DFT results

Calculations on an O atom (bonded to 3 In; 2.73 Å from the defect) at an O vacancy holding two H (charge 0; as two H on metals; the missing O was bonded to 4 In; nearest metals In at 2.2 Å, In at 2.2 Å, In at 2.2 Å, In at 2.3 Å and In at 3.7 Å) in amorphous multicomponent oxide with In, Ga and Zn cations in a mole ratio of 4:1:1 with r2SCAN (remark: not checked against measurements; a learned potential made the glass; includes a lasting rearrangement of the glass; with the core hole its sign may differ) yield an initial-state O 1s binding-energy shift (relative to its element's mean in the defect-free film) of -0.33 eV and an initial-state O 1s binding-energy shift (relative to the same atom without the defect) of -0.12 eV. Calculations on an O atom (bonded to 1 In, 1 Ga and 1 Zn; 3.80 Å from the defect) at interstitial H (charge +1; as a hydroxyl; nearest metals In at 2.6 Å, Ga at 2.7 Å, Zn at 2.7 Å, Zn at 2.8 Å and Ga at 3.0 Å) in non-crystalline InGaZnO4 with r2SCAN (remark: not checked against measurements; a learned potential made the glass; without the cell's charged background, about 0.2 eV higher per unit of positive charge; with the core hole its sign may differ) yield an initial-state O 1s binding-energy shift (relative to its element's mean in the defect-free film) of -0.47 eV and an initial-state O 1s binding-energy shift (relative to the same atom without the defect) of 0.26 eV. With r2SCAN, we obtain for an O atom (neighbours Ga at 1.84 Å (which has 5 O), Ga at 1.85 Å (4 O), Ga at 1.94 Å (5 O), Ga at 2.30 Å (5 O)) in amorphous Ga-Zn oxide (Ga:Zn = 5:1) (defect-free, quenched sample 2) (remark: not checked against measurements; a learned potential made the glass) an initial-state O 1s binding-energy shift (relative to its element's mean in the defect-free film) of -0.12 eV. With r2SCAN, we obtain for an O atom (bonded to 1 In and 3 Zn; 3.27 Å from the defect) at an O vacancy (charge 0; the missing O was bonded to 2 In and 2 Zn; nearest metals Zn at 1.7 Å, In at 1.8 Å, In at 2.1 Å, Zn at 2.9 Å and Zn at 3.5 Å) in amorphous In-Zn-O with In:Zn = 1:2 (remark: not checked against measurements; a learned potential made the glass; it may ionize in a larger cell; with the core hole its sign may differ) an initial-state O 1s binding-energy shift (relative to its element's mean in the defect-free film) of 0.45 eV and an initial-state O 1s binding-energy shift (relative to the same atom without the defect) of -0.09 eV. Calculations on an O atom (bonded to 3 In and 1 Zn; to 4 In without the defect; 3.77 Å from the defect) at an O vacancy holding one H (charge +1; as H on metal; the missing O was bonded to 2 In and 2 Zn; nearest metals Zn at 1.8 Å, In at 2.1 Å, In at 2.5 Å, Zn at 2.6 Å and In at 3.1 Å) in amorphous multicomponent oxide with In, Ga and Zn cations in a mole ratio of 3:1:2 with r2SCAN (remark: not checked against measurements; a learned potential made the glass; without the cell's charged background, about 0.2 eV higher per unit of positive charge; with the core hole its sign may differ) yield an initial-state O 1s binding-energy shift (relative to its element's mean in the defect-free film) of 0.06 eV and an initial-state O 1s binding-energy shift (relative to the same atom without the defect) of 0.34 eV. Calculations on an O atom (bonded to 3 Ga; 2.72 Å from the defect) at interstitial H (charge +1; as a hydroxyl; nearest metals Ga at 2.5 Å, Ga at 2.6 Å, Ga at 2.6 Å, Ga at 3.2 Å and Ga at 3.3 Å) in non-crystalline Ga2O3 with r2SCAN (remark: not checked against measurements; a learned potential made the glass; without the cell's charged background, about 0.2 eV higher per unit of positive charge; with the core hole its sign may differ) yield an initial-state O 1s binding-energy shift (relative to its element's mean in the defect-free film) of 0.03 eV and an initial-state O 1s binding-energy shift (relative to the same atom without the defect) of 0.08 eV. With r2SCAN, we obtain for an O atom (bonded to 3 In and 1 Zn; 2.21 Å from the defect) at an O vacancy (charge +2; the missing O was bonded to 2 In and 2 Zn; nearest metals In at 2.0 Å, Zn at 2.3 Å, Zn at 2.3 Å, In at 3.0 Å and Zn at 3.4 Å) in amorphous multicomponent oxide with In, Ga and Zn cations in a mole ratio of 3:1:1 (remark: not checked against measurements; a learned potential made the glass; includes a lasting rearrangement of the glass; without the cell's charged background, about 0.2 eV higher per unit of positive charge; with the core hole its sign may differ) an initial-state O 1s binding-energy shift (relative to its element's mean in the defect-free film) of 0.57 eV and an initial-state O 1s binding-energy shift (relative to the same atom without the defect) of 0.48 eV. With r2SCAN, we obtain for an O atom (bonded to 2 In and 1 Zn; to 3 In and 1 Zn without the defect; 2.91 Å from the defect) at an O vacancy (charge +2; the missing O was bonded to 3 In and 2 Zn; nearest metals In at 2.5 Å, In at 2.5 Å, Zn at 2.5 Å, In at 2.6 Å and Zn at 2.7 Å) in amorphous In-Zn-O with In:Zn = 1:5 (remark: not checked against measurements; a learned potential made the glass; without the cell's charged background, about 0.2 eV higher per unit of positive charge; with the core hole its sign may differ) an initial-state O 1s binding-energy shift (relative to its element's mean in the defect-free film) of -0.26 eV and an initial-state O 1s binding-energy shift (relative to the same atom without the defect) of -0.25 eV. With r2SCAN, we obtain for an O atom (bonded to 2 In and 1 Ga; 3.45 Å from the defect) at an O vacancy holding two H (charge +2; as one H on metal and a hydroxyl; the missing O was bonded to 2 In and 1 Ga; nearest metals Ga at 1.9 Å, In at 2.1 Å, In at 2.2 Å, Ga at 3.2 Å and Ga at 3.2 Å) in amorphous In-Ga-Zn oxide (In:Ga:Zn = 1:3:2) (remark: not checked against measurements; a learned potential made the glass; without the cell's charged background, about 0.2 eV higher per unit of positive charge; with the core hole its sign may differ) an initial-state O 1s binding-energy shift (relative to its element's mean in the defect-free film) of -0.34 eV and an initial-state O 1s binding-energy shift (relative to the same atom without the defect) of 0.30 eV. With r2SCAN, we obtain for an O atom (neighbours Zn at 1.86 Å (which has 3 O), Zn at 2.00 Å (4 O), Zn at 2.03 Å (4 O), In at 2.17 Å (5 O); 2.91 Å from the defect) at an O vacancy holding one H (charge +1; as H on metal; the missing O was bonded to 1 In and 2 Zn; nearest metals Zn at 1.9 Å, In at 2.1 Å, Zn at 2.4 Å, Zn at 3.0 Å and Zn at 3.0 Å) in amorphous In-Ga-Zn oxide (In:Ga:Zn = 1:3:6) (remark: not checked against measurements; a learned potential made the glass; without the cell's charged background, about 0.2 eV higher per unit of positive charge; with the core hole its sign may differ) an initial-state O 1s binding-energy shift (relative to its element's mean in the defect-free film) of 0.77 eV and an initial-state O 1s binding-energy shift (relative to the same atom without the defect) of 0.47 eV. Calculations on an O atom (bonded to 4 In; 2.35 Å from the defect) at an O vacancy (charge 0; the missing O was bonded to 4 In; nearest metals In at 1.9 Å, In at 2.1 Å, In at 2.2 Å, In at 2.4 Å and Zn at 3.5 Å) in amorphous In-Zn-O with In:Zn = 1:1 with r2SCAN (remark: not checked against measurements; a learned potential made the glass; it may ionize in a larger cell; with the core hole its sign may differ) yield an initial-state O 1s binding-energy shift (relative to its element's mean in the defect-free film) of 0.37 eV and an initial-state O 1s binding-energy shift (relative to the same atom without the defect) of 0.22 eV. With r2SCAN, we obtain for an O atom (bonded to 1 In and 2 Ga; 3.56 Å from the defect) at an O vacancy (charge 0; the missing O was bonded to 4 In; nearest metals In at 1.7 Å, In at 2.1 Å, In at 2.5 Å, In at 2.6 Å and Ga at 3.8 Å) in amorphous In-Ga oxide (In:Ga = 1:1) (remark: not checked against measurements; a learned potential made the glass; includes a lasting rearrangement of the glass; with the core hole its sign may differ) an initial-state O 1s binding-energy shift (relative to its element's mean in the defect-free film) of -0.23 eV and an initial-state O 1s binding-energy shift (relative to the same atom without the defect) of -0.28 eV. Calculations on an O atom (bonded to 1 In, 1 Ga and 1 Zn; 3.34 Å from the defect) at interstitial H (charge -1; as a hydroxyl; nearest metals Ga at 2.5 Å, In at 2.5 Å, Ga at 2.6 Å, Ga at 3.0 Å and Ga at 3.0 Å) in amorphous multicomponent oxide with In, Ga and Zn cations in a mole ratio of 2:3:1 with r2SCAN (remark: not checked against measurements; a learned potential made the glass; it may ionize in a larger cell; metals trap two of the electrons, and in HSE06 such forms are almost never as stable as charge +1; without the cell's charged background, about 0.2 eV higher per unit of positive charge; with the core hole its sign may differ) yield an initial-state O 1s binding-energy shift (relative to its element's mean in the defect-free film) of -0.55 eV and an initial-state O 1s binding-energy shift (relative to the same atom without the defect) of -0.04 eV. Calculations on an O atom (bonded to 1 In, 1 Ga and 1 Zn; 2.85 Å from the defect) at an O vacancy holding one H (charge -1; as H on metal; the missing O was bonded to 2 Ga and 1 Zn; nearest metals Ga at 1.6 Å, Zn at 2.0 Å, In at 3.0 Å, Zn at 3.2 Å and Zn at 3.4 Å) in amorphous multicomponent oxide with In, Ga and Zn cations in a mole ratio of 1:1:2 with r2SCAN (remark: not checked against measurements; a learned potential made the glass; it may ionize in a larger cell; metals trap two of the electrons, and in HSE06 such forms are almost never as stable as charge +1; includes a lasting rearrangement of the glass; without the cell's charged background, about 0.2 eV higher per unit of positive charge; with the core hole its sign may differ) yield an initial-state O 1s binding-energy shift (relative to its element's mean in the defect-free film) of -0.33 eV and an initial-state O 1s binding-energy shift (relative to the same atom without the defect) of 0.01 eV. With r2SCAN, we obtain for an O atom (bonded to 1 In and 3 Zn; 3.37 Å from the defect) at an O vacancy (charge +2; the missing O was bonded to 1 In and 2 Ga; nearest metals Ga at 2.6 Å, In at 2.7 Å, Ga at 2.8 Å, Zn at 3.3 Å and Ga at 3.3 Å) in amorphous multicomponent oxide with In, Ga and Zn cations in a mole ratio of 2:1:2 (remark: not checked against measurements; a learned potential made the glass; without the cell's charged background, about 0.2 eV higher per unit of positive charge; with the core hole its sign may differ) an initial-state O 1s binding-energy shift (relative to its element's mean in the defect-free film) of -0.24 eV and an initial-state O 1s binding-energy shift (relative to the same atom without the defect) of -0.01 eV. Calculations on an O atom (bonded to 1 In and 3 Ga; 3.79 Å from the defect) at an O vacancy (charge +2; the missing O was bonded to 3 In and 1 Ga; nearest metals Ga at 2.1 Å, In at 2.4 Å, In at 2.6 Å, Ga at 3.2 Å and In at 3.3 Å) in amorphous In-Ga-O with In:Ga = 2:1 with r2SCAN (remark: not checked against measurements; a learned potential made the glass; without the cell's charged background, about 0.2 eV higher per unit of positive charge; with the core hole its sign may differ) yield an initial-state O 1s binding-energy shift (relative to its element's mean in the defect-free film) of 0.75 eV and an initial-state O 1s binding-energy shift (relative to the same atom without the defect) of 0.29 eV. Calculations on an O atom (neighbours Ga at 1.93 Å (which has 5 O), Zn at 2.02 Å (5 O), In at 2.24 Å (6 O), In at 2.26 Å (6 O)) in amorphous In-Ga-Zn oxide (In:Ga:Zn = 4:2:3) (defect-free, quenched sample 2) with r2SCAN (remark: not checked against measurements; a learned potential made the glass) yield an initial-state O 1s binding-energy shift (relative to its element's mean in the defect-free film) of -0.28 eV. Calculations on an O atom (bonded to 2 In and 1 Ga; 2.71 Å from the defect) at interstitial H (charge -1; as H on metal; nearest metals In at 1.8 Å, In at 2.0 Å, Ga at 2.8 Å, In at 3.0 Å and In at 3.6 Å) in amorphous In-Ga-O with In:Ga = 1:2 with r2SCAN (remark: not checked against measurements; a learned potential made the glass; usually not the lowest form at this charge; includes a lasting rearrangement of the glass; without the cell's charged background, about 0.2 eV higher per unit of positive charge; with the core hole its sign may differ) yield an initial-state O 1s binding-energy shift (relative to its element's mean in the defect-free film) of -0.30 eV and an initial-state O 1s binding-energy shift (relative to the same atom without the defect) of 0.04 eV. Calculations on an O atom (bonded to 1 In, 1 Ga and 2 Zn; 3.90 Å from the defect) at an O vacancy (charge +2; the missing O was bonded to 2 In and 2 Zn; nearest metals Zn at 2.5 Å, Zn at 2.5 Å, In at 2.5 Å, In at 3.0 Å and Zn at 3.1 Å) in amorphous multicomponent oxide with In, Ga and Zn cations in a mole ratio of 2:1:3 with r2SCAN (remark: not checked against measurements; a learned potential made the glass; without the cell's charged background, about 0.2 eV higher per unit of positive charge; with the core hole its sign may differ) yield an initial-state O 1s binding-energy shift (relative to its element's mean in the defect-free film) of 0.65 eV and an initial-state O 1s binding-energy shift (relative to the same atom without the defect) of 0.01 eV. Calculations on an O atom (bonded to 3 In; 2.55 Å from the defect) at an O vacancy holding one H (charge -1; as H on metal; the missing O was bonded to 3 In and 1 Ga; nearest metals Ga at 1.3 Å, In at 1.7 Å, In at 2.6 Å, In at 2.6 Å and In at 3.7 Å) in amorphous In-Ga-O with In:Ga = 3:1 with r2SCAN (remark: not checked against measurements; a learned potential made the glass; metals trap two of the electrons, and in HSE06 such forms are almost never as stable as charge +1; without the cell's charged background, about 0.2 eV higher per unit of positive charge; with the core hole its sign may differ) yield an initial-state O 1s binding-energy shift (relative to its element's mean in the defect-free film) of 0.14 eV and an initial-state O 1s binding-energy shift (relative to the same atom without the defect) of 0.25 eV. Calculations on an O atom (bonded to 4 In; 2.14 Å from the defect) at an O vacancy (charge +2; the missing O was bonded to 3 In; nearest metals In at 2.0 Å, In at 2.3 Å, In at 2.7 Å, In at 3.2 Å and In at 3.3 Å) in amorphous In-Zn-O with In:Zn = 5:1 with r2SCAN (remark: not checked against measurements; a learned potential made the glass; without the cell's charged background, about 0.2 eV higher per unit of positive charge; with the core hole its sign may differ) yield an initial-state O 1s binding-energy shift (relative to its element's mean in the defect-free film) of 0.37 eV and an initial-state O 1s binding-energy shift (relative to the same atom without the defect) of 0.78 eV. Calculations on an O atom (bonded to 2 In and 1 Zn; 2.61 Å from the defect) at an O vacancy holding two H (charge 0; as two H on metals; the missing O was bonded to 3 In; nearest metals In at 2.0 Å, In at 2.4 Å, In at 2.5 Å, In at 2.6 Å and In at 3.1 Å) in amorphous multicomponent oxide with In, Ga and Zn cations in a mole ratio of 5:1:6 with r2SCAN (remark: not checked against measurements; a learned potential made the glass; includes a lasting rearrangement of the glass; with the core hole its sign may differ) yield an initial-state O 1s binding-energy shift (relative to its element's mean in the defect-free film) of -0.37 eV and an initial-state O 1s binding-energy shift (relative to the same atom without the defect) of 0.10 eV. Calculations on an O atom (bonded to 3 In and 1 Ga; to 2 In and 1 Ga without the defect; 3.41 Å from the defect) at interstitial H (charge +1; as a hydroxyl; nearest metals In at 2.7 Å, Ga at 2.9 Å, In at 2.9 Å, Ga at 3.2 Å and Ga at 3.3 Å) in amorphous multicomponent oxide with In, Ga and Zn cations in a mole ratio of 1:2:1 with r2SCAN (remark: not checked against measurements; a learned potential made the glass; includes a lasting rearrangement of the glass; without the cell's charged background, about 0.2 eV higher per unit of positive charge; with the core hole its sign may differ) yield an initial-state O 1s binding-energy shift (relative to its element's mean in the defect-free film) of 0.20 eV and an initial-state O 1s binding-energy shift (relative to the same atom without the defect) of -0.19 eV. Calculations on an O atom (neighbours In at 2.05 Å (which has 4 O), In at 2.12 Å (6 O), In at 2.20 Å (5 O); 2.12 Å from the defect) at an O vacancy (charge +2; the missing O was bonded to 4 In; nearest metals In at 2.2 Å, In at 2.5 Å, In at 2.9 Å, In at 3.0 Å and In at 3.6 Å) in amorphous In2O3 with r2SCAN (remark: not checked against measurements; a learned potential made the glass; without the cell's charged background, about 0.2 eV higher per unit of positive charge; with the core hole its sign may differ) yield an initial-state O 1s binding-energy shift (relative to its element's mean in the defect-free film) of 0.70 eV and an initial-state O 1s binding-energy shift (relative to the same atom without the defect) of 0.79 eV.